First-principles data

With r²SCAN+rVV10, we obtain for a (010)-oriented Na2GeSe3 surface (space group #14) a specific surface energy of 0.30 J m⁻².